DFT results

Cu2 La1 Y1 in No. 38 was studied in r2SCAN, where its total EPC strength λ equals 0.615 and its electron mean free path at 300 K equals 2.935 nm.

Within LDA, Br2 Nb1 O1 in No. 5 is found to have a formation energy from the elements of -1.87 eV atom⁻¹.

Within PBEsol, KNaHgTe2 in I-4m2 is found to have an atomic volume of 32.3 Å^3/atom.

In1 Lu2 Zn1 in No. 139 was studied in BEEF-vdW, where its calculated E_gap equals 0.00 eV.

BaAg2SiSe4 in I222 was studied in HSE06, where its calculated E_gap equals 1.26 eV. Experiment gives BaAg2SiSe4 (tetragonal, I-42m) a band gap of 1.83 eV.

Within PET-OMat-S+D3(BJ) (machine-learned potential), As1 Be1 Na1 in No. 129 is found to have a bulk elastic modulus of 51 GPa.

Ge1 La1 Pt1 Y1 in No. 38 was studied in HSE06, where its formation energy from the elements equals -1.14 eV atom⁻¹.

Ni3 O6 Pt1 in No. 146 (biaxial ε_∥ = +1%, (0001) plane) was studied in HSE06, where its lowest zone-center optical phonon frequency (negative if imaginary) equals 183.6 cm⁻¹.

Ga3AlPAs3 in Pmm2 (-0.75% uniaxial strain along [010]) was studied in PBEsol+D3, where its strain energy equals 0.446 meV atom⁻¹ and its uniaxial stress (+ tensile, − compressive) equals -0.871 GPa.

Within HSE06, sphalerite-type CdTe (under an applied pressure of 1 GPa) is found to have a calculated E_gap of 1.61 eV. When CdTe (zincblende, F-43m) at ambient pressure is measured, the band gap is 1.49 eV (298 K, direct).

Within HSE06, BeCdSeTe in Pmm2 (+1% biaxial strain in the (100) plane) is found to have a lowest zone-center optical phonon frequency (negative if imaginary) of 69.16 cm⁻¹.

Within r2SCAN, Cu2 Ga1 Se4 Tl1 in No. 82 is found to have a polycrystalline shear wave velocity of 1.980 km s⁻¹ and a Debye temperature from elastic constants of 229.8 K.